DFT results

r2SCAN+SOC run on Pt6SnPb5 (R32) finished: density of states within about 0.4 eV of the Fermi level = 0.432 states/eV per atom, energy of mixing from PtSn and PtPb in the P63/mmc structure = -1.403 meV/atom
rVV10 run on CoTa₂ (No. 140) finished: density of states within about 0.4 eV of the Fermi level = 0.970 states/eV per atom
DFT-PBEsol run on Ga₂Pd₂NbZr (No. 6) finished: density of states within about 0.4 eV of the Fermi level = 0.572 states/eV per atom, highest zone-centre vibration of the computed cell = 250.9 cm⁻¹, energy of mixing from NbPdGa and ZrPdGa in the I4mm structure = 6.689 meV/atom
DFT (LDA) run on ordered Ba₂Sb₀.₇₅P₀.₂₅ (No. 38) (remark: doubtful) finished: density of states within about 0.4 eV of the Fermi level = 0.666 states/eV per atom
r2SCAN+rVV10 run on SnAu₄Mg (No. 216) finished: density of states within about 0.4 eV of the Fermi level = 0.324 states/eV per atom
WC run on Ga₂AlLa₃Ca₃Si₃ (No. 5) finished: density of states within about 0.4 eV of the Fermi level = 0.576 states/eV per atom
WC run on SnAu₅ (No. 12) finished: density of states within about 0.4 eV of the Fermi level = 0.328 states/eV per atom
DFT-PBEsol run on MoZrTi₆C₄ (No. 160) finished: density of states within about 0.4 eV of the Fermi level = 0.675 states/eV per atom, shear modulus (Hill average) = 56.32 GPa, Young's modulus (Hill average) = 150.2 GPa, elastic constant C11 = 256.9 GPa, elastic constant C12 = 106.8 GPa, elastic constant C13 = 79.93 GPa
DFT-PBEsol run on Ni₂CoScB₂ (No. 66) finished: density of states within about 0.4 eV of the Fermi level = 0.454 states/eV per atom, shear modulus (Hill average) = 139.4 GPa, Young's modulus (Hill average) = 347.9 GPa, highest zone-centre vibration of the computed cell = 725.6 cm⁻¹, Poisson's ratio (Hill average) = 0.248, longitudinal speed of sound in a polycrystal = 7.899 km/s
DFT-r2SCAN run on GaPtMg₂O₆ (No. 146) finished: density of states within about 0.4 eV of the Fermi level = 0.442 states/eV per atom
r2SCAN+D3(BJ) run on AlTi₂N (No. 160) finished: density of states within about 0.4 eV of the Fermi level = 0.422 states/eV per atom
DFT-r2SCAN run on In₄SrBa₃N₄ (No. 107) finished: density of states within about 0.4 eV of the Fermi level = 0.206 states/eV per atom, highest zone-centre vibration of the computed cell = 583.6 cm⁻¹, energy of mixing from SrInN and BaInN in the P4/nmm structure = 14.34 meV/atom
DFT-PBEsol run on AlTi₃N₂ MAX phase finished: density of states within about 0.4 eV of the Fermi level = 0.451 states/eV per atom, shear modulus (Hill average) = 134.7 GPa, Young's modulus (Hill average) = 326.8 GPa, elastic constant C11 = 363.3 GPa, elastic constant C12 = 88.46 GPa, elastic constant C13 = 116.4 GPa
TM run on PdCu (R-3m) finished: density of states within about 0.4 eV of the Fermi level = 1.098 states/eV per atom
DFT-r2SCAN run on Sn₈Au₂PdNi (No. 139) finished: density of states within about 0.4 eV of the Fermi level = 0.412 states/eV per atom
TASK run on GeMoO₄ (No. 109) finished: density of states within about 0.4 eV of the Fermi level = 0.150 states/eV per atom, spin polarisation near the Fermi level = 100 %, largest spin moment on one atom = 1.904 μB